harmonic transition-state theory on optB88-vdW//rev-vdW-DF2 predicts that decomposition of Rh(Me-amd)(CO)2* to Rh(CO)2* + Me-amd* on the (111) face of Rh (Me-amd: N,N'-dimethylacetamidinate) (remark: the same calculation in rev-vdW-DF2 missed its lab check on barriers; a ligand is bound by another atom than usual) has a log10 of the forward rate coefficient in s⁻¹ at 200 °C of 9.8, a log10 of the forward rate coefficient in s⁻¹ at 300 °C of 10.2, a log10 of the forward rate coefficient in s⁻¹ at 400 °C of 10.6 and a lg(k_rev/s⁻¹) at 300 °C, site-normalised, unit coverages of 9.3.